| formula | space group | system | method | remark | result |
|---|---|---|---|---|---|
| Mo₃Si | Pm-3n | interstitial Br diffusion, Br₂ pressure of 1 bar, dilute limit assumed, compound phases excluded | RPBE + harmonic transition-state theory on rescaled r²SCAN geometries and vibrations | not checked against measurements; the small cell strains the interstitial, raising its energy; the small cell strains the saddle, raising its energy | log10 permeability in atoms/(m·s) at 100 °C -116.9; log10 permeability in atoms/(m·s) at 400 °C -57.2; log10 permeability in atoms/(m·s) at 800 °C -29.5 |
| 4H-SiC | P63mc | S on C's site next to a vacancy of C, on the hexagonal site of C and the quasi-cubic site of C, net spin 0 μB at charge +2 and 1 μB at charge +1 | DD-r²SCAN | such values missed their lab check | vertical optical emission energy, conduction band to defect, charge +2 before capture 1.14 eV; vertical optical ionization energy, electron to the conduction band, initial charge state +1 2.59 eV; photon energy of vertical emission on hole capture at charge +1, if radiative 0.91 eV; vertical photoionization energy for hole emission from charge state +2 2.36 eV |
| dangling bond of Ge3≡Ge• type near the Ge(110)/GeO₂ interface | - | depth in Ge = 0.7 Å, relative to interface 2 | DFT-HSE06 | one site in one model; this method missed its lab check | isotropic HFCC (73Ge) of the atom with the largest spin population, charge state 0 -180.1 MHz |
| W/o-Hf₀.₅Zr₀.₅O₂/W stack in short circuit ((001)-oriented Pca2_1 film, (110)-oriented metal) | - | 8 cation planes thick, ordered alloy, bcc W strained to fit the film, single domain, polarization counted from cubic fluorite, with Ge in place of all the outermost cations at its top interface, polarized away from the top interface, at the interface that the polarization points toward | r²SCAN+rVV10 | not checked against measurements; an interface reacted | distance between the film's outermost cation plane and the first electrode plane 2.59 Å; rumpling of the electrode's first atomic plane 0.34 Å; areal Bader charge density of the nearer half of the electrode 0.12 e/nm²; average atoms-in-molecules (AIM) charge q(O) of the film's outermost oxygen -1.26 e; maximum vertical offset Δz of the film's O from its outermost cations (positive toward the electrode) 0.95 Å |
| diamond (C) | - | pair made of the H interstitial and As on a lattice site, spin-polarized, total moment 0 μB at charge state +2 and 1 μB at charge state +1 | DFT-HSE06 | the pair isn't bound at some charges; one vibration describes it poorly; such values missed their lab check | HR factor, q = +2, starting at the q = +1 geometry 9.0; ħω_eff, charge state q = +2, along the +2/+1 configuration coordinate 55 meV; HR factor, q = +1, starting at the q = +2 geometry 22; ħω_eff, charge state q = +1, along the +2/+1 configuration coordinate 107 meV |
| C on Ga's site with added H near the interface of Si3N4 on the polar faces of GaN | - | 3.7 Å deep in GaN, interface 1, Ga-face (0001) GaN/Si₃N₄ | DFT-r2SCAN | one site in one model; the passivant doesn't stay bonded at the defect; not checked against measurements | H dissociation energy to an interstitial site 4.9 Å into GaN, EF at EV of GaN (positive if bound) 1.10 eV; E_bind(H) w.r.t. H_i 4.9 Å into GaN, positive if bound, EF = E_midgap of GaN 1.41 eV |
| ZrB₂ | P6/mmm | F interstitial, P_F₂ = 1 bar, solid solution only, compounds not considered | PBEsol on rescaled r²SCAN geometries | not checked against measurements | base-10 logarithm of the solid solubility of fluorine at 100 °C in atoms per matrix atom -44.6; base-10 logarithm of the solid solubility of fluorine at 400 °C in atoms per matrix atom -26.9; base-10 logarithm of the solid solubility of fluorine at 800 °C in atoms per matrix atom -18.6 |
| La at the coincidence interface of Cu(111) with bcc Ta(110) | - | A = 0.78 nm² per solute, coincidence lattice of 14:10 surface meshes, azimuthal rotation 10.2°, Ta strained by 3.1% and -2.7% | RPBE | the same calculation in r2SCAN missed its lab check; an idealized interface, with no sites tried inside the Ta; the conductor would break within itself first | Rice-Wang change in cleavage work per impurity atom (negative when embrittling), impurity left on the Ta side of the cleaved interface -1.37 eV |